First-principles data

compound & case & theory & remark & result \\
\hline
surface reaction CH₃CHO_ads → CH₃CO_ads + H_ads on single-crystal W(110) & - & RPBE//rev-vdW-DF2 & not checked against measurements & reaction energy for separately adsorbed reactants and products -0.66 eV \\
cobalt at the Σ7 (321)[-111] symmetric tilt grain boundary in fcc rhodium & solute replacing Rh at 3.4 Å from the GB plane, coverage of 1 atom per 0.81 nm² & DFT-r2SCAN & this method missed its lab check & segregation energy ΔE_seg from a bulk Rh substitutional site (negative if bound) -0.04 eV \\
gaseous Ti(NMe2)3 & name: tris(dimethylamido)titanium & ωB97M-V//ωB97X-D3(BJ) & a ground state's spin is unsure & Ti 3d weight in the excess-electron MO of the relaxed anion 74 %; Ti 4s weight in the excess-electron MO of the relaxed anion 13 %; excess-electron orbital weight outside the occupied free-atom shells (relaxed anion) 7 %; rms radius of the added electron's orbital at the anion equilibrium geometry 1.6 Å \\
gas-phase reaction Cr(CO)5(PMe3) → Cr(CO)4(PMe3) + CO & - & ωB97M(2)//PBE0-D3(BJ) & this method missed its lab check & bond dissociation energy at 298 K (as an enthalpy) 194.3 kJ mol⁻¹ \\